{"compound": "ZrSiC2", "space_group": "P6_3mc, no. 186", "system": "ε_biax = -3% in the (0001) plane, all other strains zero", "method": "PET-OMAD-S (machine-learned potential)", "energy relative to the unstrained cell [meV/atom]": 28.03, "mean in-plane stress, positive in tension [GPa]": -12.03}